[DD-PBE0 on HSE06 geometries] quartz-type GeO2, Y dopant on a Ge site (YGe), charge 0, spin 1/2, about C1 symmetry, nucleus: Ge with 4 O at 1.70 to 1.77 Å, 4.03 Å from the atom with the most spin (remark: a lower, rearranged state exists): ⁷³Ge quadrupolar coupling constant = 33.6 MHz, spin-up minus spin-down electron count in the atom's Voronoi cell = 0.000 electrons
[DD-PBE0 on HSE06 geometries] α-Al2O3, C–Ge defect pair (CAl–GeAl), charge +1, spin 1/2, about C3 symmetry, nucleus: Ge with 6 O at 1.85 to 1.93 Å, part of the defect, 3.6 Å from the atom with the most spin: ⁷³Ge quadrupolar coupling constant = -7.10 MHz, spin-up minus spin-down electron count in the atom's Voronoi cell = 0.000 electrons